According to MACE-MPA-0 (machine-learned potential), Cu2MnI4 (I-42m) has a ΔHf of -0.42 eV per atom.
At the vdW-DF-cx level, Al4GaP4As (Imm2) (remark: doubtful: it includes the strain energy of another functional's geometry) shows a ΔHf of -0.53 eV per atom.
At the r²SCAN level, BaEu4Y (P4/mmm) shows a ΔHf of 0.05 eV per atom.
At the PET-OMat-S (machine-learned potential) level, Zr3Sc2Zn (P4/mmm) shows a ΔHf of -0.06 eV per atom.
According to r2SCAN+rVV10, Ta4NiAl (I422) has a ΔHf of -0.19 eV per atom.
According to PET-OMat-S (machine-learned potential), Ti4Co2AlGa5 (I4mm) has a ΔHf of -0.42 eV per atom.
At the GGA-PBEsol level, Au2Ga2SSe3 (C2) shows a ΔHf of -0.33 eV per atom.
According to r2SCAN+SOC, Ba4Cd2Bi3As (Cm) has a ΔHf of -0.99 eV per atom.
At the r2SCAN+rVV10 level, GeBi2SeTe3 (R3m) shows a ΔHf of -0.22 eV per atom.
According to HSE, Lu4O (Pm-3m) has a ΔHf of -1.01 eV per atom.
According to DFT-LDA, Au2HgSnSeTe3 (Cm) (remark: doubtful: it includes the strain energy of another functional's geometry) has a ΔHf of -0.07 eV per atom.
At the MACE-MPA-0 (machine-learned potential) level, Ni9CdIn2 (P-3m1) shows a ΔHf of 0.01 eV per atom.